Simulation summary

| formula | space group | theory | mh* (harmonic average over directions) [m₀] |
|---|---|---|---|
| orthorhombic ZnSiSbAs | I2_12_12_1 | DFT-PBEsol | 0.093 |